C15 W2Hf, neutral Hf-on-W antisite, simulation box of 24 atoms
functional: DFT (PBEsol)
mean outward shift of the defect site's first shell of neighbours: 0.038 Å
largest shift of a host atom: 0.044 Å